{"formula": "Mn3FeGa4(1 1 0) slab", "sg": "P4/mmm", "xc": "DFT (r2SCAN)", "surface energy γ [J/m²]": 1.29}
{"formula": "MgZn3Te4(3 3 1) slab", "sg": "P-43m", "xc": "r2SCAN+rVV10", "surface energy γ [J/m²]": 0.54}
{"formula": "CuCd2InSe4(1 1 -1) slab", "sg": "Cm", "xc": "RPBE", "surface energy γ [J/m²]": 0.17}
{"formula": "KSr2BiF8(1 1 2) slab", "sg": "I4/mmm", "xc": "DFT (r2SCAN)", "surface energy γ [J/m²]": 0.36}
{"formula": "Pb5Bi4(2 0 1) slab", "sg": "C2/m", "xc": "r2SCAN+rVV10", "remark": "perhaps lowered by a distortion", "surface energy γ [J/m²]": 0.47}
{"formula": "Ba24MnSi7O40(1 0 0) slab", "sg": "I-4m2", "xc": "DFT (r2SCAN)", "surface energy γ [J/m²]": 1.01}
{"formula": "Hg4CdSe5(1 2 0) slab", "sg": "I-4", "xc": "DFT (r2SCAN)", "surface energy γ [J/m²]": 0.23}
{"formula": "In4PbBi3(0 0 1) slab", "sg": "I4/mcm", "xc": "r2SCAN+rVV10", "surface energy γ [J/m²]": 0.53}
{"formula": "SrCa7Ti8O24(1 1 0) slab", "sg": "I-4m2", "xc": "DFT (r2SCAN)", "surface energy γ [J/m²]": 1.16}
{"formula": "La4PdCu3", "sg": "Pmm2", "case": "(111) surface", "xc": "DFT-PBEsol", "surface energy γ [J/m²]": 0.93}
{"formula": "CaLa2TiO6", "sg": "P21/c", "case": "(11-3) surface", "xc": "r2SCAN+rVV10", "surface energy γ [J/m²]": 1.19}
{"formula": "antipovite (Cu5O2(PO4)2)", "case": "(1 1 -1) surface", "xc": "r2SCAN+U", "surface energy γ [J/m²]": 0.87}
{"formula": "HoSc2Fe9(01-18) slab", "sg": "R-3m", "xc": "DFT (r2SCAN)", "surface energy γ [J/m²]": 2.00}
{"formula": "Ni7PtSi8(1 0 -1) slab", "sg": "P-1", "case": "spin-unpolarized", "xc": "r2SCAN+rVV10", "surface energy γ [J/m²]": 2.12}
{"formula": "Bi2SbSe(10-11) slab", "sg": "R-3m", "xc": "r2SCAN+rVV10", "remark": "perhaps lowered by a distortion", "surface energy γ [J/m²]": 0.39}
{"formula": "Gd4PbSb2(1 0 0) slab", "sg": "I-42d", "xc": "r2SCAN+rVV10", "surface energy γ [J/m²]": 1.13}
{"formula": "Mg6PtAg5(0 0 1) slab", "sg": "Cmmm", "xc": "DFT (r2SCAN)", "surface energy γ [J/m²]": 1.06}
{"formula": "Cs2RbYF6(1 1 1) slab", "sg": "Fm-3m", "case": "alt. termination", "xc": "DFT (r2SCAN)", "remark": "perhaps lowered by a distortion", "surface energy γ [J/m²]": 0.59}
{"formula": "Sr6NbO8(1 1 1) slab", "sg": "Fm-3m", "xc": "DFT (r2SCAN)", "surface energy γ [J/m²]": 0.56}
{"formula": "Sc5S7(1 0 1) slab", "sg": "C2/m", "xc": "DFT (r2SCAN)", "surface energy γ [J/m²]": 0.64}
{"formula": "Si2BP(1 1 2) slab", "sg": "I2_12_12_1", "xc": "DFT (r2SCAN)", "remark": "may be polar", "surface energy γ [J/m²]": 1.53}
{"formula": "As3Se4(0001) slab", "sg": "R-3m", "xc": "r2SCAN+rVV10", "surface energy γ [J/m²]": 0.17}
{"formula": "Sc16GaGe7Se32(1 1 1) slab", "sg": "P-43m", "xc": "DFT (r2SCAN)", "surface energy γ [J/m²]": 0.49}
{"formula": "Sc3SbSe2(1 0 -1) slab", "sg": "C2/c", "xc": "DFT-PBEsol", "surface energy γ [J/m²]": 0.50}
{"formula": "Cu5Sn2Te7(2 0 -1) slab", "sg": "C2", "xc": "RPBE", "surface energy γ [J/m²]": 0.20}
{"formula": "Pd12SnBi3(1 1 3) slab", "sg": "P4/mmm", "xc": "DFT (r2SCAN)", "surface energy γ [J/m²]": 0.99}
{"formula": "In2BiSe", "sg": "I41/amd", "case": "(100) surface", "xc": "r2SCAN+rVV10", "surface energy γ [J/m²]": 0.46}
{"formula": "Pd5InAs(1 0 1) slab", "sg": "P4/mmm", "xc": "DFT (r2SCAN)", "surface energy γ [J/m²]": 1.37}
{"formula": "Ta3AlC(1 3 0) slab", "sg": "Cmcm", "xc": "DFT-PBEsol", "surface energy γ [J/m²]": 2.47}
{"formula": "Cr5Si(0 1 0) slab", "sg": "Cmmm", "case": "spin-unpolarized", "xc": "DFT (r2SCAN)", "surface energy γ [J/m²]": 3.43}
{"formula": "Zn2ScSbO6(01-12) slab", "sg": "R3", "xc": "DFT (r2SCAN)", "remark": "may be polar", "surface energy γ [J/m²]": 1.52}
{"formula": "CaNb2O6", "sg": "Pbcn", "case": "(310) surface", "xc": "r2SCAN+rVV10", "surface energy γ [J/m²]": 1.30}